HSE03 predicts that a 2D sheet of CaBiS₂F (space group P4/nmm) (number of layers: 1) has an ionization energy of 5.14 eV.
DFT (r2SCAN) gives the (10-10) surface of wurtzite GaSb (space group P63mc) (11.2 Å film) an ionization energy of 4.67 eV. In the lab, GaSb (F-43m) shows an ionisation energy of 4.76 eV.
r2SCAN+D3(BJ) gives a 2D sheet of Ga₂TeS (space group R3m) (2 ML) (remark: doubtful) an ionization energy of 5.68 eV.
DFT-PBE gives a (100)-oriented slab of SiO₂ (approx. thickness 8 Å, Se instead of the outermost O) an ionization energy of 5.76 eV.
PBE+D3(BJ) gives a (11-20) film of Sr2NF (about 8 Å thick ({110} on the underlying cubic axes)) an ionization energy of 2.21 eV.
r2SCAN+D3(BJ) gives PbFCl-type ZrOS (100) (14.4 Å thin film) an ionization energy of 6.12 eV.
DFT-PBE gives a 2D sheet of InTe an ionization energy of 5.42 eV.
DFT (r2SCAN) gives monoclinic Ba₂BiTaO₆ (010) (12.2 Å thin film) an ionization energy of 5.28 eV.
PBEsol+D3 gives a 2D sheet of BiSbSeTe₂ (space group R3m) (2 ML) (remark: doubtful) an ionization energy of 5.03 eV.
DFT (LDA) gives InAlN₂ (110) (space group I4̄2d) (4.9 Å thin film) an ionization energy of 5.30 eV.
r2SCAN+D3(BJ) predicts that a 2D sheet of Sb₄SeTe₅ (space group P2/m) (2 ML) has an ionization energy of 4.90 eV.
PBE0@PBE gives CdZn₃O₄ (010) (space group Cm) (5.0 Å thin film) an ionization energy of 7.69 eV.
PBE+D3(BJ) predicts that a 2D sheet of SrFI has an ionization energy of 6.71 eV.
HSE06@PBE gives the (11-20) surface of hexagonal LiO (space group P63/mmc) (7.9 Å film) an ionization energy of 5.92 eV.
DFT (LDA) predicts that the (110) surface of Sr2SeS (space group P4/mmm) (12.4 Å film) has an ionization energy of 4.37 eV.
HSE06@PBE predicts that zinc-blende SiGe (110) (space group F4̄3m) (9.8-Å-thick slab passivated with hydrogen) has an ionization energy of 4.83 eV.
PBE+D3(BJ) gives a sheet of HfSSe (space group P3m1) (2 layers) an ionization energy of 5.68 eV.
revPBE+D3 predicts that a 2D sheet of beta-GaSe (space group P6₃/mmc) (3 ML) has an ionization energy of 5.17 eV. As measured, GaSe (phase not stated) has an ionisation energy of 5.4 eV.
DFT (LDA) predicts that a 2D sheet of GeTe (space group Ibam) (number of layers: 1) has an ionization energy of 4.89 eV.
DFT-PBEsol predicts that hexagonal Lu₂O₃ (0001) (11.4 Å thin film) has an ionization energy of 6.47 eV.
hybrid DFT (HSE06) gives a 2D sheet of BiSc₂SbSe₂Te₄ (remark: doubtful) an ionization energy of 5.59 eV.
PBE+D3(BJ) gives In₂Ga₃PAs₄ (100) (space group I4̄m2) (8.2 Å thin film) an ionization energy of 4.92 eV.
DFT-PBE gives the (11-20) surface of Cd2SSe (space group P3m1) (6.4 Å film) an ionization energy of 5.94 eV.
PBE0@PBE predicts that Al₄PAs₂Sb (112̄0) (space group P3m1) (10.2 Å thin film) has an ionization energy of 5.66 eV.
DFT (r2SCAN) gives CdHgSTe (112̄0) (space group R3m) (8.9 Å thin film) an ionization energy of 5.61 eV.
LAK predicts that the (110) surface of TiCoBi (space group F-43m) (6.3 Å film) has an ionization energy of 4.20 eV.
BLYP gives Lu₂Si₂O₇ (110) (space group C2/m) (10.7 Å thin film) an ionization energy of 6.24 eV.
HSEsol predicts that Sr₂TiSnO₆ (100) (space group I4/m) (11.2 Å thin film) has an ionization energy of 7.44 eV.
DFT-PBE predicts that Si₂GeSn (112̄0) (space group R3m) (4.1-Å-thick slab passivated with hydrogen) has an ionization energy of 5.03 eV.
DFT-PBE gives InAlPSb (112̄0) (space group R3m) (4.3 Å thin film) an ionization energy of 5.30 eV.
DFT-PBE gives GaInAsSb (112̄0) (space group R3m) (4.3 Å thin film) an ionization energy of 4.86 eV.
SCAN predicts that zinc-blende AlP (110) (7.7 Å thin film) has an ionization energy of 6.08 eV.